According to DFT-r2SCAN, Cu3 K3 Nb2 O2 Te6 [I213] has a shear modulus G of 7 GPa and a Young's modulus of 20 GPa.
At the DFT-r2SCAN level, Ni4Cu2Be3Si3 [P21] shows a shear modulus G of 87 GPa and a Young's modulus of 226 GPa.
At the r2SCAN+rVV10 level, Ag1 Bi2 Te4 [R-3m] shows a shear modulus G of 9 GPa and a Young's modulus of 24 GPa.
At the DFT-r2SCAN level, Gd3 H1 K3 N1 O5 [Cm] shows a shear modulus G of 47 GPa and a Young's modulus of 119 GPa.
At the r2SCAN+U level, La8Mo7O24 [P-1] shows a shear modulus G of 58 GPa and a Young's modulus of 155 GPa.
According to DFT-r2SCAN, MgV10Cu7 [C2/m] has a shear modulus G of 56 GPa and a Young's modulus of 147 GPa.
According to DFT-r2SCAN, Ni1 Te2 Zr1 [P-3m1] has a shear modulus G of 47 GPa and a Young's modulus of 119 GPa.
According to r2SCAN+rVV10, K2S2 [P-62m] has a shear modulus G of 11 GPa and a Young's modulus of 28 GPa.
At the DFT-r2SCAN level, ZnSe [P-3m1] shows a shear modulus G of 9 GPa and a Young's modulus of 24 GPa. Experiment gives ZnSe (F-43m) a shear modulus of 29.1 GPa and a Young's modulus of 71 GPa (298 K, Irtran 4).
At the DFT-r2SCAN level, O4 Ru1 [C2/c] shows a shear modulus G of 7 GPa and a Young's modulus of 17 GPa.
At the r2SCAN+rVV10 level, Al6 As2 Mg1 Ni1 O32 V6 [R3] shows a shear modulus G of 46 GPa and a Young's modulus of 112 GPa.
According to DFT-r2SCAN, C8 La1 Mo2 Ta6 [P-1] has a shear modulus G of 88 GPa and a Young's modulus of 229 GPa.